First-principles data

DFT (PBEsol) gives Al diffusion along the Σ17 (410)[001] symmetric tilt grain boundary in fcc Cu (remark: the same calculation in r2SCAN missed its lab check; may depend on the cell's width) an E$_{a}$ along [1-40], with any defect formation energy included of 1.51 eV, an activation energy in the easiest direction minus the bulk value of -1.21 eV and a Q$_{gb}$,min − Q$_{bulk}$ + E$_{seg}$ of -1.44 eV.